First-principles data

With DFT (PBEsol), we obtain for C15 Co2Ta a net magnetic moment of 0.19 μB per atom. With revTPSS, we obtain for Zn4FeLu (No. 216) a net magnetic moment of 0.17 μB per atom. Calculations on IrNa2F6 (No. 162) (biaxially strained by +1% in the (0001) plane) with r2SCAN meta-GGA yield a net magnetic moment of 0.11 μB per atom. With rev-vdW-DF2, we obtain for W2VS4Se2 (P3m1) (spins alternating (0001) planes) a net magnetic moment of 0.00 μB per atom. With HSE06 hybrid DFT, we obtain for GaMnInH6 (No. 149) a net magnetic moment of 0.11 μB per atom. Calculations on Pt2VSe5Te (No. 156) with DFT-LDA yield a net magnetic moment of 0.14 μB per atom. Calculations on ZnRuMnMo (No. 216) (constrained to the MoMnFeZn lattice) with rVV10 yield a net magnetic moment of 0.18 μB per atom. With DFT (PBEsol), we obtain for Al5Fe (No. 189) (ferromagnetic (10-10) planes stacked antiferromagnetically) a net magnetic moment of 0.00 μB per atom. With LAK, we obtain for HfFe4Cu (F-43m) a net magnetic moment of 1.50 μB per atom. Calculations on NiPt6Fe (No. 123) with PBEsol+SOC yield a net magnetic moment of 0.58 μB per atom. With HISS, we obtain for Mn2CrGeS6 (R3) a net magnetic moment of 1.20 μB per atom. With MS-PBEl, we obtain for FeMo4Nb5 (No. 123) a net magnetic moment of 0.08 μB per atom.